[DFT (LDA)] LaB4C4 [P-6m2]: density of states within about 0.2 eV of the Fermi level = 0.400 states/eV per atom
[BEEF-vdW] ZrSnS₂Te₂ [P3̄m1] (remark: doubtful): density of states within about 0.2 eV of the Fermi level = 0.457 states/eV per atom
[rVV10] C3H7AsO2 [P-1]: calculated band gap = 3.98 eV
[PET-OMat-S (machine-learned potential)] ordered Al₀.₇₅In₀.₂₅N [Pm3̄m]: volume = 9.8 Å³ per atom